First-principles data

Formula & Symmetry & System & Functional & Remark & Result \\
\hline
orthorhombic RuScSi & - & - & DFT (PBEsol) & not checked against measurements & ballistic conductance per unit area across the (111) plane 0.608 ×10¹⁵ S/m²; orientation-averaged ballistic conductance per unit area 0.556 ×10¹⁵ S/m² \\
In$_3$Pd$_2$ & P-3m1 & - & HSE06 hybrid DFT & not checked against measurements & ballistic conductance per unit area across the (0001) plane 0.431 ×10¹⁵ S/m²; ballistic conductance per unit area across the (10-10) plane 0.549 ×10¹⁵ S/m²; ballistic conductance per unit area across the (11-20) plane 0.534 ×10¹⁵ S/m²; ballistic conductance per unit area across the (10-11) plane 0.526 ×10¹⁵ S/m²; orientation-averaged ballistic conductance per unit area 0.516 ×10¹⁵ S/m² \\
Al$_5$V$_2$Ge$_5$ & Cmcm & DFT-r2SCAN optimised structure, a$_0$ < c$_0$ < b$_0$ & r2SCAN meta-GGA & - & ballistic conductance per unit area across the (001) plane 0.287 ×10¹⁵ S/m²; ballistic conductance per unit area across the (100) plane 0.196 ×10¹⁵ S/m²; ballistic conductance per unit area across the (010) plane 0.248 ×10¹⁵ S/m²; ballistic conductance per unit area across the (110) plane 0.213 ×10¹⁵ S/m²; ballistic conductance per unit area across the (101) plane 0.223 ×10¹⁵ S/m²; ballistic conductance per unit area across the (011) plane 0.276 ×10¹⁵ S/m² \\
ScNiAl$_2$ & Cmcm & - & r2SCAN + SOC & not checked against measurements & ballistic conductance per unit area across the (111) plane 0.521 ×10¹⁵ S/m²; orientation-averaged ballistic conductance per unit area 0.471 ×10¹⁵ S/m² \\